DFT results

1. MgO (space group Fm-3m, cubic), Co atom occupying a Mg lattice site, 1 in 27: LDA+U net spin magnetisation per cell 3.001 μ_B, largest single-site spin moment (m_max) 2.641 μ_B
2. CuSiO3 (space group Pmma, orthorhombic), Bi atom occupying a Si lattice site, 1 in 6: DFT (PBEsol) (remark: not the ground state) net spin magnetisation per cell 5 μ_B, largest single-site spin moment (m_max) 0.686 μ_B
3. InFeB2O6 (space group R-3, rhombohedral), Pb atom occupying an In lattice site, 1 in 4: vdW-DF (remark: not the ground state) net spin magnetisation per cell 19 μ_B, largest single-site spin moment (m_max) 4.074 μ_B
4. Sc2In2GaN5 (space group Immm), Ti substituting for Sc, 1 in 6: r²SCAN+rVV10 net spin magnetisation per cell 0.958 μ_B, largest single-site spin moment (m_max) 0.504 μ_B
5. chalcopyrite AgGaTe2, Rh atom occupying an Ag lattice site, 1 in 8: r2SCAN meta-GGA (remark: doubtful: the moment doesn't fit the electron count, so bands are partly filled on this k-mesh) net spin magnetisation per cell 1.328 μ_B, largest single-site spin moment (m_max) 0.758 μ_B
6. Mn2CoAl (space group F-43m, cubic), Sb atom occupying an Al lattice site, 25% Sb: DFT (PBEsol) (remark: doubtful) net spin magnetisation per cell 10 μ_B, largest single-site spin moment (m_max) 2.656 μ_B
7. Al5NP4 (space group I-4, tetragonal), neutral Al vacancy (next to 4 P), 30-atom cell: DFT (PBEsol) net spin magnetisation per cell 3 μ_B, largest single-site spin moment (m_max) 0.247 μ_B
8. antiferroelectric NaCN (space group Pmmn), O substituting for N, 1 in 16: r2SCAN meta-GGA net spin magnetisation per cell 1 μ_B, largest single-site spin moment (m_max) 0.203 μ_B
9. WMo3S6Te2 (space group P-6m2), Fe substituting for Mo (next to 6 S), 1 in 9: r2SCAN meta-GGA (remark: doubtful: the moment doesn't fit the electron count, so bands are partly filled on this k-mesh) net spin magnetisation per cell 2.369 μ_B, largest single-site spin moment (m_max) 3.363 μ_B
10. w-AlN, Ni atom occupying an Al lattice site, 1 in 36: r²SCAN+rVV10 net spin magnetisation per cell 3 μ_B, largest single-site spin moment (m_max) 1.774 μ_B
11. mullite-type Bi2Al4O9, Ti atom occupying an Al lattice site (6-fold site), 1 in 8: r2SCAN meta-GGA net spin magnetisation per cell 0.944 μ_B, largest single-site spin moment (m_max) 0.641 μ_B
12. MgLa3AlS7 (space group P63, hexagonal), P atom occupying a S lattice site (site 3 of 3), 1 in 14: DFT (PBEsol) net spin magnetisation per cell 1 μ_B, largest single-site spin moment (m_max) 0.367 μ_B
13. D019 Ni3In, Si atom occupying a Ni lattice site, 1 in 18: HISS (remark: doubtful) net spin magnetisation per cell 11.01 μ_B
14. BaCaAs2 (space group P-6m2, hexagonal), Ge atom occupying an As lattice site, 1 in 16: DFT (PBEsol) (remark: doubtful: the moment doesn't fit the electron count, so bands are partly filled on this k-mesh) net spin magnetisation per cell 0.889 μ_B, largest single-site spin moment (m_max) 0.148 μ_B
15. Ba3As2P (space group P-62m, hexagonal), neutral Ba vacancy (site 1 of 2), 36-atom cell: DFT (PBEsol) (remark: doubtful: the moment doesn't fit the electron count, so bands are partly filled on this k-mesh) net spin magnetisation per cell 1.572 μ_B, largest single-site spin moment (m_max) 0.117 μ_B
16. SiO2 (space group C2/m, monoclinic), Pd atom occupying a Si lattice site (site 1 of 2), 1 in 12: TM net spin magnetisation per cell 2 μ_B, largest single-site spin moment (m_max) 0.810 μ_B